Calculated properties

crystal	system	theory	remark	result
Si0.5Ge0.5(100)-(2×1), with one H on each dimer atom	N atom (in C6H18HfN3; bonded to 2 C and Hf; one of 3 alike) of the adsorbed product of the step Si-H* + Hf(NMe2)4 → Si-Hf(NMe2)3* + HNMe2, coverage 0.82 per nm²	r2SCAN+rVV10	one random arrangement of the alloy; the product may have lower forms	minimum bond distance r_min(N–C) 1.44 Å; maximum N–C bond length 1.45 Å; d(N–Hf) 2.00 Å; height relative to the topmost heavy atom of the surface before adsorption 3.1 Å
MoOCl4 adsorbed on α-cristobalite SiO2(101) with 2.4 OSiMe3 and 2.4 OH per nm²	coverage 0.61 per nm², intact	r2SCAN+rVV10	one of several forms of this termination	q_ads (Bader, net) -0.02 e; vacuum level shift upon adsorption 0.18 eV
C at the coincidence interface of Ru(0001) with N-terminated TiN(111)	most stable site, one solute atom per 1.01 nm², matched at 16:13 surface cells, rotated by 13.9°, TiN strained by 0.3% and 0.3%	r²SCAN	an idealized interface, with no sites tried inside the TiN	shortest C-Ru distance from the solute 1.95 Å; Bader charge of the carbon solute -0.85 e; Voronoi cell volume of the C solute 8.3 Å³
AbA BaB AbA stacked MoSe₂/MoSe₂/WSe₂ heterostructure with WSe₂ on top	stacking notation starts at the bottom, capitals mark anions, common in-plane lattice imposed on the layers	LDA	not checked against measurements	vacuum-aligned VBM (upper-side vacuum) -5.181 eV; energy of the conduction band bottom with the top-side vacuum level set to zero -4.240 eV
shorted capacitor of wurtzite Al0.67Sc0.33N (0001) on Ti-ended TiN(111) and under Ru(0001)	8 cation planes thick, ordered alloy with zigzag chains of the rarer cation, rock-salt TiN and hcp Ru strained to fit the film, abrupt single-domain model, polarized toward the top interface	HSE06 band edges on the r2SCAN+rVV10 line-up	this method missed its lab check; the bottom electrode is strained by up to 5.6%	n-type SBH (polarization away from the interface) 1.03 eV; electron Schottky barrier height with polarization pointing toward the interface 1.97 eV; φ_Bp at the interface where P points from the electrode into the film 3.25 eV; φ_Bp at the interface where P points from the film into the electrode 2.30 eV
amorphous indium gallium oxide with an atomic In:Ga ratio of 3:1	H atom (neighbours Ga at 1.67 Å (which has 3 O), In at 1.97 Å (5 O); nearest O at 2.71 and 2.73 Å) at an O vacancy holding one H (charge -1; as H on metal; the missing O was bonded to 2 In and 2 Ga; nearest metals Ga at 2.0 Å, In at 2.2 Å, In at 2.4 Å, Ga at 2.5 Å and Ga at 3.3 Å)	HSE06 on r2SCAN geometries	such values missed their lab check, which had only other elements; a learned potential made the glass; it may ionize in a larger cell; metals trap two of the electrons, and in HSE06 such forms are almost never as stable as charge +1; includes a lasting rearrangement of the glass	²H quadrupolar coupling constant (C_Q) 0.071 MHz; EFG asymmetry parameter η 0.27
amorphous oxide with a metal composition of In:Ga:Zn = 2:1:1	O atom (bonded to 2 In and 1 Zn; 3.76 Å from the defect) at interstitial H (charge -1; as a hydroxyl; nearest metals Ga at 2.3 Å, Zn at 2.5 Å, In at 2.7 Å, In at 2.8 Å and Zn at 2.8 Å)	LAK on r2SCAN geometries	such values missed their lab check; a learned potential made the glass; it may ionize in a larger cell; metals trap two of the electrons, and in HSE06 such forms are almost never as stable as charge +1; includes a lasting rearrangement of the glass	NQCC C_Q for ¹⁷O 5.10 MHz
gaseous Nb(NtBu)(OH)3	name: (tert-butylimido)trihydroxoniobium	binary-encounter-Bethe (BEB) theory on Hartree-Fock orbitals with an ωB97M-V threshold	not checked against measurements; Hartree-Fock's electronic state may differ from DFT's	total electron ionization cross section at 70 eV 21.2 Å²; total electron ionization cross section at 100 eV 21.2 Å²; total electron ionization cross section at 200 eV 17.5 Å²; total electron ionization cross section at 500 eV 10.6 Å²; total electron ionization cross section at 1000 eV 6.49 Å²
a-Al₂O₃	reaction Al-O + HCl → Al-Cl + H-O of one molecule with one Al-O bond, unreacted molecule adjacent to a 1.77 Å bond picked for a low-energy TS, target Al 4-fold coordinated by O, leaving O 3-fold by Al at 91° and 138° to the bond	r2SCAN+rVV10	a learned potential made the glass; other bonds change too	interatomic distance from the attacked Al center to the leaving-group O 1.81 Å; Al···Cl separation of the attacked centre and the guest molecule's Cl 2.72 Å; interatomic distance between the reacting molecule's Cl and the migrating H 1.35 Å; internuclear distance r from the migrating H to the leaving-group O 1.68 Å
reaction Ti(C2H5)CpCl2* → TiCpCl2* + C2H5* on Al-terminated Al3Ti(110)	-	rev-vdW-DF2	the barrier may be far too high, as the path may not begin at the reactant's lowest pose	length of the breaking Ti-C bond in the transition state 2.82 Å; magnitude of the imaginary vibrational wavenumber at the saddle point, slab kept rigid 15 cm^-1; net Bader charge on the adsorbate in the activated complex -1.20 e; change in forward activation energy on including zero-point energy 0.04 eV
amorphous indium gallium oxide with an atomic In:Ga ratio of 1:1	In atom (neighbours O at 2.07, 2.14, 2.19, 2.23, 2.25 and 2.51 Å; nearest metal Ga at 2.98 Å; 4.07 Å from the defect) at an O vacancy (charge +1; the missing O was bonded to 1 In and 2 Ga; nearest metals Ga at 1.7 Å, Ga at 2.0 Å, In at 2.3 Å, In at 3.5 Å and In at 3.5 Å)	HSE06 on r2SCAN geometries	a learned potential made the glass; this form is never the stable one in HSE06	spin-up minus spin-down s-electron count in the atomic PAW sphere 0.004 electrons; p-electron spin moment of the atom within its PAW sphere 0.002 electrons; net spin of d character in the atom's projector augmented-wave sphere 0.001 electrons
amorphous oxide with a metal composition of In:Ga:Zn = 1:4:1	In atom (with a share of the trapped electrons; neighbours O at 2.10, 2.12, 2.16 and 2.35 Å; nearest metal Ga at 2.74 Å; 1.77 Å from the defect) at an O vacancy holding one H (charge -1; as H on metal; the missing O was bonded to 1 In and 2 Ga; nearest metals Ga at 1.7 Å, In at 1.8 Å, Ga at 2.3 Å, Ga at 3.2 Å and Ga at 3.3 Å)	LAK ΔSCF on r2SCAN geometries	not checked against measurements; a learned potential made the glass; metals trap two of the electrons, and in HSE06 such forms are almost never as stable as charge +1; without the cell's charged background, about 0.2 eV higher per unit of positive charge	In 3d XPS binding energy shift vs. the mean over In atoms in the defect-free film -0.49 eV